| Formula | Symmetry | Functional | Single-crystal elastic constant C44 [GPa] | Hill-averaged Poisson ratio | Longitudinal acoustic velocity (polycrystalline average) [km/s] | Polycrystalline shear wave velocity [km/s] | θD from elastic constants [K] |
|---|---|---|---|---|---|---|---|
| CrAs2 | P63/mmc | PET-OMat-S (machine-learned potential) | 39.69 | 0.347 | 4.548 | 2.202 | 283.2 |
| Pt3AuZn4 | P4/mmm | MACE-MPA-0 (machine-learned potential) | 56.36 | 0.352 | 3.900 | 1.864 | 253.4 |
| tetragonal Ta4Pd | I4/m | MACE-MPA-0 (machine-learned potential) | 65.36 | 0.391 | 4.272 | 1.805 | 233.7 |
| Ti2CrN3 | I4/mmm | MACE-MPA-0 (machine-learned potential) | 85.21 | 0.283 | 8.460 | 4.653 | 737.7 |